First-principles data

Ti3Ni4 (space group I4/mmm) by r2SCAN => mass density 6.922 g cm⁻³, average nearest-neighbor distance 2.495 angstrom, a-axis length 3.080 angstrom, c-axis length 19.13 angstrom, Ni-site bond distance averaged over the first neighbor shell 2.643 angstrom
YNbGe (space group I4/mmm) by r2SCAN => mass density 6.670 g cm⁻³, average nearest-neighbor distance 2.857 angstrom, a-axis length 4.012 angstrom, c-axis length 15.74 angstrom, ⟨d⟩ from the Nb site to its 8 NNs 2.826 angstrom
SnGeSc4Te8 (space group R3m) by HSE06 => mass density 4.973 g cm⁻³, average nearest-neighbor distance 2.839 angstrom, a-axis length 8.504 angstrom, c-axis length 22.26 angstrom, ⟨d⟩ from the Te site to its 4 NNs 2.948 angstrom
Sn2Hg2SeTe3 (space group R-3m) by r2SCAN => mass density 7.913 g cm⁻³, average nearest-neighbor distance 3.024 angstrom, a-axis length 4.338 angstrom, c-axis length 42.51 angstrom, ⟨d⟩ from the Sn site to its 6 NNs 3.113 angstrom
cadmium pyroarsenate (space group P-1) by r2SCAN => mass density 5.295 g cm⁻³, average nearest-neighbor distance 1.790 angstrom, a-axis length 4.893 angstrom, lattice parameter b 5.735 angstrom, c-axis length 11.45 angstrom, Cd-site bond distance averaged over the first neighbor shell 2.293 angstrom
HfZrGeSe6 (space group P3m1) by PBEsol => mass density 7.049 g cm⁻³, average nearest-neighbor distance 2.689 angstrom, a-axis length 4.927 angstrom, c-axis length 9.147 angstrom, ⟨d⟩ from the Ge site to its 6 NNs 2.837 angstrom
Ba2Mg6PbSi2 (space group Cm) by r2SCAN => mass density 3.774 g cm⁻³, average nearest-neighbor distance 2.895 angstrom, a-axis length 17.18 angstrom, lattice parameter b 9.404 angstrom, c-axis length 8.600 angstrom, angle β between the conventional lattice vectors a and c 120.0 deg
ScNaV2O7 (space group C2) by HSE06 => mass density 3.115 g cm⁻³, average nearest-neighbor distance 1.786 angstrom, a-axis length 7.262 angstrom, lattice parameter b 8.718 angstrom, c-axis length 4.876 angstrom, angle β between the conventional lattice vectors a and c 103.3 deg